compound, space group, theory, calculated lowest direct band-gap energy E_dir [eV]
rhombohedral Sn2Pb2SeTe3, "R-3m, #166", B3LYP, 1.010